{"compound": "ZnHgCdTe3", "space_group": "P3m1, #156", "system": "Bi replacing Hg (BiHg), under -2.4% of biaxial strain in the (0001) plane (on the ordered crystal's own axes), 1 in 4", "method": "DFT (PBEsol)", "theoretical largest energy gap near the Fermi level [eV]": 0.292, "theoretical occupied-unoccupied gap [eV]": 0.000}
{"compound": "SnMn3 (0001)", "space_group": "P63/mmc, #194", "system": "6.5 Å film", "method": "DFT (PBE)", "total magnetic moment per atom [μ_B/atom]": 2.5}